| Compound | Symmetry | Case | Functional | Remark | Equilibrium activation energy of diffusion by vacancies, from its most stable site [eV] |
|---|---|---|---|---|---|
| Nb | Im-3m | solute Bi atoms | PBEsol on r2SCAN geometries | the same calculation in r2SCAN missed its lab check on differences between solutes | 3.22 |